First-principles data

Within r²SCAN+rVV10, sodium dysprosium chloride (Na3DyCl6) (space group P2_1/c, no. 14) is found to have a wavenumber of the softest optical phonon of 18 1/cm, a max. Gamma-point phonon frequency (incl. LO/TO splitting) of 301 1/cm and a Na vibrational wavenumber (in phase with its own images) of 150 1/cm. Within r²SCAN+rVV10, RbAu intermetallic (space group Pm-3m, no. 221) is found to have a volumetric mass density of 7.17 g cm⁻³, a formation energy ΔEcp relative to the most competing phases of 20 meV per atom and a cohesive energy (E_coh) of 2.56 eV/atom. Experiment gives RbAu (Pm-3m) a density of 6.78 g/cm³ (CsCl type). Be4ON2 (space group Fd-3m, no. 227) was studied in time-dependent r²SCAN, where its energy loss at the strongest EEL peak by time-dependent density functional theory equals 25.8 eV. Zn2SiO4 (space group R-3, no. 148) was studied in r²SCAN+rVV10, where its net spin moment equals 0.0 μ_B/atom. Within r²SCAN+rVV10, Si10N13 (space group P-6, no. 174) is found to have a ΔEf of -1.2 eV/atom. Within DFT-r2SCAN, K2ZrWO6 (space group Fm-3m) is found to have a volume per atom of 13 Å3/atom. Within r²SCAN+rVV10, Ag2GeS3 (space group Cmc21) is found to have a net spin moment of 0.0 μ_B/atom. Within r²SCAN+D4, Bi2YLi3Se2S4 (space group P-3m1, no. 164) is found to have a volume per atom of 22 Å3/atom. Within r²SCAN+rVV10, rubidium cobalt phosphide (RbCoP) (space group P4/nmm, no. 129) is found to have a ΔEf of -0.5 eV/atom. Within DFT-r2SCAN, lithium beryllium arsenide (LiBeAs) (space group P4/nmm, no. 129) (remark: without LO-TO splitting) is found to have an ω_max(Γ) of 570 1/cm. LiSrMoN3 (space group Pna21) was studied in DFT-r2SCAN, where its volume per atom equals 16 Å3/atom. Within r²SCAN, from the Fermi surface, vanadium molybdenum boride (VMo2B4) (space group Immm, no. 71) is found to have a direction-averaged plasma frequency of 5.75 eV. Within r²SCAN+rVV10, LiCs2AsO4 (space group Cmc2_1, no. 36) is found to have a calculated smallest direct gap of 4.83 eV. lithium nickel manganese oxide (Li3NiMnO5) (space group C2/m, no. 12) (species: O2) was studied in r²SCAN+U, where its energy required to liberate one O2 molecule equals 2.13 eV per molecule and its mass loss as O2 in the first decomposition step equals 3.7 %. manganese ruthenium phosphide (MnRuP) (space group P-62m, no. 189) was studied in DFT-r2SCAN, where its transport spin polarization (negative if minority spins dominate) equals -56 %, its lowest intraband plasma frequency over all polarization directions equals 2.16 eV, its maximum plasma frequency over all directions equals 4.26 eV, its electron mean free path–resistivity product λρ_0 equals 23.9 10⁻¹⁶ Ω m², its ρλ along the best axis equals 12.1 10⁻¹⁶ Ω m² and its product of bulk resistivity and mean free path along the least favourable axis equals 47.2 10⁻¹⁶ Ω m². Within r²SCAN+rVV10, magnesium bromide (MgBr2) (space group Pnma, no. 62) is found to have a net spin moment of 0.0 μ_B/atom. NbBe12 intermetallic (space group I4/mmm, no. 139) was studied in DFT-r2SCAN, where its root-mean-square band velocity at EF equals 6.26 10⁵ m/s and its anisotropy ratio of the plasma frequency (max/min) equals 1.32. Within Boltzmann equation in r²SCAN, sodium lithium zinc sulfide (NaLiZnS2) (space group P3m1, no. 156) (temperature: 300) is found to have an average lattice thermal conductivity at 300 K from the Boltzmann transport equation with r2SCAN of 3.39 W m⁻¹ K⁻¹ and a ratio of coherence conductivity κc to total lattice thermal conductivity κL at 300 K (BTE with the r2SCAN functional) of 3 %. barium cadmium arsenide (BaCd2As2) (space group P-3m1, no. 164) was studied in DFT-r2SCAN, where its ΔEf equals -0.8 eV/atom. Ni7Ga9 intermetallic (space group P-3m1, no. 164) was studied in a learned potential, quasi-harmonic to first order, on a structure that the potential relaxed and DFT didn't, where its axial thermal expansivity (1/c)(dc/dT) at 300 K from an ML potential equals 16.1 ×10⁻⁶ K⁻¹. RbGeF3 (space group R3m, no. 160) was studied in DFT-r2SCAN, where its volumetric mass density equals 3.61 g cm⁻³, its formation energy ΔEcp relative to the most competing phases equals 129 meV per atom and its cohesive energy (E_coh) equals 4.03 eV/atom. yttrium tungsten oxide (Y6WO12) (space group R-3, no. 148) was studied in r²SCAN+rVV10, where its net spin moment equals 0.0 μ_B/atom. inverse spinel In2MgO4 (space group Imma, no. 74) was studied in DFT-HSE06, where its volume per atom equals 12 Å3/atom. PtSnSe (space group Pca21) was studied in DFT-r2SCAN, where its electron density-of-states effective mass equals 0.44 mₑ, its effective electron mass mn* in the direction of lowest mass equals 0.14 mₑ, its effective electron mass mn* in the direction of largest mass equals 0.24 mₑ, its splitting between the lowest and next conduction bands at the conduction band minimum equals 0.63 eV, its m*_DOS,h equals 1.18 mₑ and its lowest hole effective mass in any crystal direction equals 0.24 mₑ.